Simulation summary

Compound & Symmetry & System & Method & Remark & Result \\
\hline
MnCu4In & F-43m, No. 216 & +3% uniaxial strain along [110] & LDA & - & net spin moment 0.66 μ_B/atom \\
La4Y2O9 & P3m1, No. 156 & - & GGA-PBEsol & without LO-TO splitting & ω_max(Γ) 555 cm^-1 \\
Cr2NiPtN & P4/mmm & - & r²SCAN & - & cell volume per atom 11.9 Å³ per atom \\
Zn5AuCu2 & I4/mmm, No. 139 & - & WC & doubtful: it includes the strain energy of another functional's geometry & heat of formation -0.11 eV per atom \\